crystal  case  method  remark  result
amorphous HfO2 surface with an OH density of 6.7 nm⁻²  reaction OctPO3H2* → OctPO3H2 at a full inhibitor layer of octylphosphonic acid (bound by OctPO3H2 + OH* → PC8H17O3* + H* + H2O; 5.0 per nm²), cell footprint 1.19 nm²  rev-vdW-DF2//r2SCAN+rVV10  r2SCAN+rVV10 missed its lab check on layers' densities and losses; one patch of a glass that a learned potential made  reaction energy to the separated products 2.03 eV
pristine TiN(100)  reaction TiBr4 → TiBr3* + Br*, cell footprint 1.16 nm²  r2SCAN+rVV10  not checked against measurements  final-state energy with products adsorbed, relative to reactants at infinite separation -3.52 eV